At the LDA (VWN) level, YGaN2 in P4/mmm (on the lattice of YInN2) shows a mean carrier speed at the Fermi energy of 3.300 10⁵ m/s.
At the PBEsol level, LiNiO₂ in C2/m, No. 12 shows a mean carrier speed at the Fermi energy of 1.421 10⁵ m/s and a maximum local spin moment of 0.729 Bohr magnetons.
At the AM05 level, InBSb₂ in R3m, No. 160 (remark: doubtful) shows a mean carrier speed at the Fermi energy of 4.508 10⁵ m/s.
At the PBEsol level, PdNiAuZn in F4̄3m, No. 216 shows a mean carrier speed at the Fermi energy of 4.963 10⁵ m/s.
According to LDA, La₃Pb in Pm3̄m, No. 221 (remark: doubtful) has a mean carrier speed at the Fermi energy of 3.290 10⁵ m/s.
At the r²SCAN level, ordered PtSb₀.₅As₀.₅ in P6̄m2, No. 187 (biaxially strained by -2% in the (0001) plane) (remark: doubtful) shows a mean carrier speed at the Fermi energy of 6.399 10⁵ m/s.
At the WC level, IrCu₂ in P3̄m1, No. 164 (remark: doubtful) shows a mean carrier speed at the Fermi energy of 3.971 10⁵ m/s.
At the PBE level, MgAg in Pm3̄m, No. 221 (lattice fixed to that of MgPd) (remark: doubtful) shows a mean carrier speed at the Fermi energy of 12.92 10⁵ m/s.
According to PBEsol, LiCu₂ in P6/mmm, No. 191 (remark: doubtful) has a mean carrier speed at the Fermi energy of 9.105 10⁵ m/s.
According to r²SCAN, CaGeP2 in P3m1 has a mean carrier speed at the Fermi energy of 1.913 10⁵ m/s.
At the r²SCAN level, L12 LaPb₃ (biaxially strained by -2% in the (001) plane) (remark: doubtful) shows a mean carrier speed at the Fermi energy of 5.663 10⁵ m/s and an E_strain of 3.137 meV atom⁻¹.
At the revPBE level, alpha-Ti in P6₃/mmc, No. 194 (uniaxial [11̄00] strain of +1.5%) (remark: doubtful) shows a mean carrier speed at the Fermi energy of 2.504 10⁵ m/s.
At the PBE level, TiCoAgAl in P4mm, No. 99 (biaxially strained by -1.2% in the (001) plane) (remark: doubtful) shows a mean carrier speed at the Fermi energy of 2.358 10⁵ m/s.
According to SCAN, EuSnN₂ in P3m1, No. 156 has a mean carrier speed at the Fermi energy of 0.933 10⁵ m/s and a maximum local spin moment of 6.403 Bohr magnetons.
At the PBE+D3(BJ) level, PdSTe in P3m1 (remark: doubtful) shows a mean carrier speed at the Fermi energy of 5.207 10⁵ m/s.
According to PBE, TiCo₂Hg in Fm3̄m, No. 225 (lattice fixed to that of TiCo₂Sn) has a mean carrier speed at the Fermi energy of 2.706 10⁵ m/s, a G_VRH of 45.54 GPa, a VRH Young's modulus of 124.7 GPa, a C11 of 194.4 GPa, a C12 of 141.2 GPa and a C44 of 65.23 GPa.